At the GGA-PBEsol level, RhPd (space group R-3m) (+0.75% biaxial strain in the (0001) plane) shows a V/N of 14.2 A^3/atom. According to GGA-PBE, HgZnGaP2 (space group P2/m, monoclinic) has a ρ_calc of 6.800 g cm⁻³, a mean NN distance of 2.550 Å, a lattice constant a of 5.294 Å, a lattice constant b of 3.507 Å, a cell parameter along the c axis of 5.412 Å and a cell angle beta (conventional cell) of 104.9 degrees.